Simulation summary

formula	space group	theory	remark	ΔE_f [eV per atom]
monoclinic In3GaSe4	P21/m	PBEsol+D3	doubtful: it includes the strain energy of another functional's geometry	-0.5
BaLaCuBO5	P4bm	DFT (PBEsol)	-	-2.6
Ga5AlSb5P	Cm	PBE+D3(BJ)	doubtful: it includes the strain energy of another functional's geometry	-0.1
orthorhombic TaNbP2	Pmm2	optB86b-vdW	doubtful: it includes the strain energy of another functional's geometry	-1.0
monoclinic Sn4S5TeSe2	Cm	SevenNet-l3i5 (machine-learned potential)	-	-0.3
B2TaNbO8	I-4m2	DFT (PBEsol)	-	-2.7
monoclinic InGa2Al2SbAs4	Cm	AM05	doubtful: it includes the strain energy of another functional's geometry	-0.3
monoclinic VPd3Ni2SiGe2	Pm	SevenNet-l3i5 (machine-learned potential)	-	-0.4